[r2SCAN] LiAgMoO4 [I-4], (100) surface, 7.6 Å film: electron affinity χ = 3.87 eV
[r2SCAN+D3(BJ)] KInSbH [R3m], (11-20) surface, 6.8 Å film: electron affinity χ = 3.22 eV
[HSE06@PBE] scheelite-type BaO4W (001) surface [I41/a], film thickness 9.4 Å: electron affinity χ = 1.80 eV
[r2SCAN] AsO6PtTl (11-20) surface [P312], film thickness 10.2 Å: electron affinity χ = 6.70 eV
[HSE12s] Au2F8Sn, two-dimensional crystal: electron affinity χ = 7.18 eV
[HISS] CaAg2SiSe4 [I222], (100) surface, 10.6 Å film: electron affinity χ = 4.22 eV
[r2SCAN+rVV10] thortveitite-type As2Co2O7 (110) surface, film thickness 5.0 Å: electron affinity χ = 4.96 eV
[BEEF-vdW] Cs4O4Ru (010) surface [C2/m], film thickness 13.2 Å: electron affinity χ = 2.69 eV
[MS1] ZrPtSSe3 [Pm], sheet, 3 layers (remark: doubtful): electron affinity χ = 4.59 eV
[r2SCAN+SOC] ordered Si0.5Sn0.5 (001) surface [I213], 3.6 Å film with H-terminated surfaces: electron affinity χ = 3.14 eV
[HSE06] K2Li2SnTe4, (110)-oriented film, ≈9-Å-thick layer with the outermost Te substituted by S, indices in the ordered crystal's lattice basis: electron affinity χ = 3.52 eV
[PBEsol] HgZn2Te3 [I-4m2], (100) surface, 6.6 Å film: electron affinity χ = 3.76 eV
[r2SCAN] HgPtCl6 [C2/m], sheet, 3 layers: electron affinity χ = 5.42 eV
[LDA] HfSnO4 [P2/c], (001) surface, 10.5 Å film: electron affinity χ = 4.69 eV
[rev-vdW-DF2] Al2As3In (100) surface [Pmn21], film thickness 8.2 Å: electron affinity χ = 3.95 eV
[HSE06] vacancy-ordered double perovskite Rb2PdBr6 [Fm-3m], (110) surface, 14.6 Å film: electron affinity χ = 5.51 eV
[r2SCAN] MgCuP [P63mc], (11-20) surface, 11.8 Å film: electron affinity χ = 2.83 eV
[LDA] ordered K0.6Na0.4I (010) surface [Immm], film thickness 10.3 Å: electron affinity χ = 2.40 eV
[LDA] Cd2PbSeTe2 (010) surface [Cm], film thickness 4.5 Å: electron affinity χ = 3.74 eV
[PBEsol+D3(BJ)] AlIn2P3 (010) surface [Cm], film thickness 18.3 Å: electron affinity χ = 4.26 eV
[PBEsol] MgS3Zn2 (100) surface [I-4m2], film thickness 7.7 Å: electron affinity χ = 3.55 eV
[HSE06] Ag3LiO6Ru2 (010) surface [C2/m], film thickness 4.4 Å: electron affinity χ = 5.29 eV
[HSE06+D3] SnTeS4 [C2/m], sheet, 2 layers: electron affinity χ = 4.88 eV
[r2SCAN+D3(BJ)] InP [P42/mnm], (001) surface, 6.2 Å film: electron affinity χ = 4.52 eV [observed: InP (F-43m): electron affinity = 4.4 eV (300 K)]